Calculations on Mg2GeSi2O8 (C2/m) with MS1 yield a calculated band gap of 4.02 eV.
With HSE06, we obtain for Hf1 O8 Ti2 Zr1 (P422) a calculated band gap of 4.60 eV.